{"formula": "ScZrCoRh", "sg": "F-43m", "xc": "r2SCAN", "volume [A^3/atom]": 16.8}
{"formula": "F₅OTiTl₃", "sg": "P1", "xc": "r2SCAN", "Tl 6s orbital occupancy per atom": 1.8, "occupied Tl 6s band centre relative to the VBM [eV]": -2.32, "Tl 6p orbital occupancy per atom": 0.5, "occupied Tl 6p band centre relative to the VBM [eV]": -3.03, "Ti 3d orbital occupancy per atom": 1.9, "occupied Ti 3d band centre relative to the VBM [eV]": -3.35}